Computed values

With PBEsol, we obtain for indium(I) selenide [C2/m] ((100) in-plane biaxial strain of +2.4%, no out-of-plane cell relaxation) an average DOS within approximately ±0.2 eV of the Fermi level of 0.135 states/eV per atom, an elastic strain energy of 6.808 meV atom⁻¹ and a mean in-plane stress σ∥ (positive = tensile) of 1.716 GPa. With PET-OMat-S (machine-learned potential), we obtain for CuAu₂In₂ [P3̄m1] a stiffness matrix element C11 of 91.97 GPa, a stiffness matrix element C12 of 76.37 GPa, a stiffness matrix element C13 of 50.94 GPa, a stiffness matrix element C33 of 121.3 GPa and a stiffness matrix element C44 of 20.09 GPa. With HSE06, we obtain for La₂Y₂Ge₂O [I4/mmm] a V/N of 24.3 Å3/atom. Calculations on Cr5B3 [I4/mcm] (-0.75% biaxial strain in the (001) plane) with SCAN+rVV10 yield an average DOS within approximately ±0.4 eV of the Fermi level of 0.729 states/eV per atom, an elastic strain energy of 2.170 meV atom⁻¹ and a mean in-plane stress σ∥ (positive = tensile) of -4.965 GPa. Calculations on CrTa₄NbC₆ [P2/m] with PBEsol yield a B0 of 315 GPa. Calculations on Ag₂In₂STe₃ [C2] with MACE-MPA-0 (machine-learned potential) yield a B0 of 38 GPa. With PBEsol, we obtain for cesium hexafluorosilicate [Fm3̄m] an average electron effective mass of 0.50 m_e. With PET-OMat-S (machine-learned potential), we obtain for Na₂LuScTe₄ [P2/m] a minimum optical phonon frequency ω_min at the Γ point (imaginary modes negative) of 46.87 cm^-1. Calculations on α-Bi₂SeO₅ ((010)-plane biaxial strain: +1.5%) with r2SCAN yield a computed energy gap of 3.48 eV. Calculations on In₂Ga₂PSb₃ [R3̄m] with PBEsol yield a V/N of 23.5 Å3/atom. With PBEsol, we obtain for BaCdAsF [P4/nmm] (-0.75% strain applied along the [001] axis) a minimum optical phonon frequency ω_min at the Γ point (imaginary modes negative) of 59.46 cm^-1. With MACE-MPA-0 (machine-learned potential), we obtain for Cr2C [Fddd] (-3% biaxial strain in the (001) plane) an elastic strain energy of 38.82 meV atom⁻¹ and a mean in-plane stress σ∥ (positive = tensile) of -25.09 GPa. Calculations on Sc4SiS4 [Cc] (on the lattice of In4SiS4) with r2SCAN yield an average nearest-neighbour interatomic distance of 2.445 angstrom and a d_avg (Sc site to first-shell neighbours) of 2.879 angstrom. Calculations on Y₂O [P3̄m1] with LDA (remark: doubtful: it includes the strain energy of another functional's geometry) yield a ΔHf of -2.08 eV atom⁻¹. With r2SCAN+D3(BJ), we obtain for Hf₂NbS₅Te [Cm] a mass per unit volume of 5.991 g/cc, an average nearest-neighbour interatomic distance of 2.535 angstrom, a cell length a of 18.65 angstrom, a unit-cell parameter b of 3.570 angstrom, a c-axis length of 6.143 angstrom and a cell angle beta (conventional cell) of 90.57 degrees. With HSE06, we obtain for Co₈Pt [I4/mmm] (with the lattice vectors of Co₈Ni) a computed energy gap of 0.00 eV. With HSE06+D3, we obtain for C₄H₁₂Br₆O₄Ta₂ [P1̄] ((001)-plane biaxial strain: -1.5%) a computed smallest valence-to-conduction band gap at the same k-point of 3.641 eV, an elastic strain energy of 0.725 meV atom⁻¹ and a mean in-plane stress σ∥ (positive = tensile) of -0.382 GPa. Calculations on La₂GaTe [R3̄m] with HSE06 yield a V/N of 32.6 Å3/atom. With SevenNet-0 (machine-learned potential), we obtain for NaBaAs [P-62m] (remark: without LO-TO splitting) a highest Γ-point phonon frequency of 155 cm^-1. With r2SCAN, we obtain for A7 phosphorus [R3̄m] an average DOS within approximately ±0.2 eV of the Fermi level of 0.139 states/eV per atom. With r2SCAN-L, we obtain for triniobium aluminide [P4/mmm] (remark: doubtful) a Fermi velocity averaged over the Fermi surface of 3.314 10⁵ m/s. With BEEF-vdW, we obtain for Fe₂Co₂Al₇ [C2/m] an average DOS within approximately ±0.4 eV of the Fermi level of 0.564 states/eV per atom, a spin polarization ratio near the Fermi energy of -16.82 % and a highest spin magnetic moment among all atomic sites of 1.240 Bohr magnetons. Calculations on LiLa₂NbO₆ [P2₁/c] with r2SCAN yield a ΔHf of -3.32 eV atom⁻¹. With PBEsol+DMFT, we obtain for Ag₂NiAu [P4/mmm] a largest long-lived d-shell local moment in the paramagnetic state of 0.490 Bohr magnetons, a largest unscreened (instantaneous) d-shell local moment of 1.011 Bohr magnetons and a mass enhancement m*/m of 2.421. With rVV10, we obtain for C₁₁H₂₀N₂Te₃ [P1] a mass per unit volume of 2.222 g/cc, an average nearest-neighbour interatomic distance of 1.212 angstrom, a cell length a of 6.742 angstrom, a unit-cell parameter b of 7.941 angstrom, a c-axis length of 8.619 angstrom and a d_avg (Te site to first-shell neighbours) of 2.057 angstrom. Calculations on Mg₂ZrTaN₄ [Imma] (Imma configuration, 46% heteroatomic pairs) with HSE06 yield an average DOS within approximately ±0.4 eV of the Fermi level of 0.174 states/eV per atom. With LAK, we obtain for hexagonal close-packed tantalum (remark: doubtful: it includes the strain energy of another functional's geometry) an energy relative to the Cccm phase of 220.9 meV atom⁻¹. Calculations on HfCuIr2Co2Al2 [P-4m2] (+3% biaxial strain in the (001) plane, other dimensions held) with PBEsol yield a computed energy gap of 0.00 eV. Calculations on AgCu₂Al₅ [Cm] with r2SCAN+SOC yield an average DOS within approximately ±0.2 eV of the Fermi level of 0.279 states/eV per atom. Calculations on NbCo₃ [I4/mmm] with LDA yield an average DOS within approximately ±0.2 eV of the Fermi level of 1.179 states/eV per atom, a Fermi velocity averaged over the Fermi surface of 2.325 10⁵ m/s, a spin polarization ratio near the Fermi energy of -8.88 % and a highest spin magnetic moment among all atomic sites of 0.714 Bohr magnetons. With PBEsol, we obtain for KRb₃Li₄Te₄ [P1̄] (remark: doubtful) a hole eff. mass (directional harmonic avg.) of 0.759 m_e. With evGW@r2SCAN, we obtain for Ca₂CdPBi [Cmc2₁] (-0.75% strain applied along the [100] axis) a computed energy gap of 1.19 eV.